First-principles data

Within DD-PBE0 on HSE06 geometries, Be on Si's site in diamond cubic Si [Fd-3m] (charge -1, spin 1/2, about C3v symmetry) (remark: probably depends on the cell's size) is found to have a N↑ − N↓ summed over all Be atoms of 0.10 electrons and a N↑ − N↓ summed over all Si atoms of 0.90 electrons.